Simulation summary

| Crystal | Case | Method | Remark | Mean absolute nuclear quadrupole coupling constant C_Q of oxygen-17 across 24 sites [MHz] | Minimum absolute nuclear quadrupole coupling constant C_Q of oxygen-17 among 24 sites [MHz] | ¹⁷O C_Q magnitude (max of 24 sites) [MHz] | Site-to-site variation in the absolute ¹⁷O quadrupole coupling constant C_Q (1σ, 24 sites) [MHz] | Site-averaged magnitude of C_Q for ¹⁷O coordinated to 1 Ga and 2 Zn (5 sites) [MHz] | Size of the quadrupole coupling C_Q of ¹⁷O (mean over the 6 sites where it's bonded to 1 In, 1 Ga and 1 Zn) [MHz] |
|---|---|---|---|---|---|---|---|---|---|
| amorphous InGaZnO4 of low density (5.24 g/cm³) | O atom (of those within 4 Å) whose 1s level changes most at an O vacancy holding one H (charge +1) | DFT-r2SCAN | such values missed their lab check; a learned potential made the glass; some sites aren't minima in HSE06; some sites include a lasting rearrangement of the glass | 4.30 | 1.95 | 6.66 | 1.24 | 4.86 | 5.06 |